Computed values

## AgMnTe2 in R3m, #160
LDA results
remark: not the ground state
density of states N(E) averaged over approximately EF ± 0.2 eV: 0.757 states/eV per atom
average electron speed at the Fermi level: 2.384 10⁵ m/s
electron spin polarization in an energy window around EF: -32.93 %
largest atomic spin magnetic moment: 2.300 μB

## Ba4Cu2Au in P1, #1, Cm order
PBEsol results
density of states N(E) averaged over approximately EF ± 0.4 eV: 0.826 states/eV per atom
energy relative to the ordered C2/m structure: -13.26 meV per atom

## Ta3CrW2C3 in P3m1, #156
r²SCAN results
volume per atom: 13 A^3/atom

## HgSe2 in Fm-3m, on the lattice of ZnSe2
rSCAN results
theoretical E_gap: 0.0 eV

## NaGaO2 in R-3m, #166
r²SCAN results
theoretical E_gap: 1.7 eV

## Mg3Y3PtCuAl in P-6, #174
LDA results
remark: doubtful: it includes the strain energy of another functional's geometry
formation energy from the elements: -0.5 eV atom⁻¹

## YZr3N4 in P63/mmc, #194
r²SCAN results
stiffness matrix element C33: 433.8 GPa
stiffness matrix element C44: 154.6 GPa
Poisson's ratio (Hill): 0.235
aggregate compressional wave velocity VP: 7.934 km/s
vt (polycrystal): 4.670 km/s
elastic Debye temperature θD: 662.3 K

## Hg5Se4Te in R3m, #160, -1.5% biaxial strain in the (0001) plane
SOGGA11 results
volume per atom: 33 A^3/atom

## MnIrCoSn in F-43m
PET-OMat-S (machine-learned potential) results
formation energy from the elements: -0.2 eV atom⁻¹

## Mg3SSe2 in Immm, #71
WC results
remark: doubtful
effective mass of electrons: 0.30 m_e

## Ba3In4O9 in R32, #155
PBEsol results
directional harmonic mean hole mass ⟨1/mh*⟩⁻¹: 1.537 m_e

## Ti2Ag3Al3 in Pmmm, #47, on the lattice of Ti2Zn3Al3
PBEsol results
density of states N(E) averaged over approximately EF ± 0.2 eV: 0.690 states/eV per atom

## Ba2UCrO6 in Fm-3m, #225
M06-SX results
remark: doubtful
theoretical E_gap: 5.1 eV

## Y3Ni2MnAl3 in P-62m, #189, -1.5% biaxial strain in the (0001) plane
PBEsol results
density of states N(E) averaged over approximately EF ± 0.2 eV: 0.730 states/eV per atom
electron spin polarization in an energy window around EF: 11.12 %
largest atomic spin magnetic moment: 2.586 μB
ΔE vs. the undeformed cell: 2.596 meV per atom
mean in-plane stress σ∥ (positive = tensile): -1.355 GPa

## CoCu2 in P-3m1, #164
r²SCAN results
density of states N(E) averaged over approximately EF ± 0.2 eV: 0.546 states/eV per atom
average electron speed at the Fermi level: 5.294 10⁵ m/s
electron spin polarization in an energy window around EF: -52.16 %
largest atomic spin magnetic moment: 1.949 μB

## Mn2Co4SiGe in P4/mmm, #123, +2% biaxial strain in the (001) plane
WC results
density of states N(E) averaged over approximately EF ± 0.2 eV: 0.322 states/eV per atom
electron spin polarization in an energy window around EF: 98.60 %
largest atomic spin magnetic moment: 3.001 μB

## MgAgAlTe3 in Cm
PET-MAD-S 1.6 (machine-learned potential) results
volume per atom: 32 A^3/atom

## alpha-B2O3 in P3121, #152
LDA results
remark: doubtful
directional harmonic mean hole mass ⟨1/mh*⟩⁻¹: 3.606 m_e

## GeSi2O6 in C222, +0.8% biaxial strain in the (001) plane
r²SCAN results
longest Si–neighbour distance in the first coordination sphere: 1.614 Å
out-of-plane strain ε⊥ for the (001) orientation: -0.993 %

## LaAg5Se4 in C2/m, #12, +1.6% biaxial strain in the (100) plane
r²SCAN results
lattice parameter a: 8.492 Å
length of lattice vector b: 14.62 Å
c-axis lattice parameter: 4.473 Å
D_calc: 6.620 g/cc
mean NN distance: 2.688 Å
shortest La nearest-neighbour distance: 3.008 Å

## LiNbIrAl in P-42m, #111
r²SCAN results
density of states N(E) averaged over approximately EF ± 0.4 eV: 0.197 states/eV per atom
energy relative to the ordered F-43m structure: 139.2 meV per atom

## Mn2RuGaN in P4/mmm, #123
PBEsol results
magnetic moment per atom: 0.5 μB per atom

## TiCu5 in F-43m, #216
r²SCAN results
lattice parameter a: 6.693 Å
D_calc: 8.099 g/cc
mean NN distance: 2.498 Å
shortest Ti nearest-neighbour distance: 2.776 Å
longest Ti–neighbour distance in the first coordination sphere: 2.898 Å

## BaSrYVO6 in I-4, #82, on the lattice of BaSrYTaO6
HSE06 results
theoretical E_gap: 2.8 eV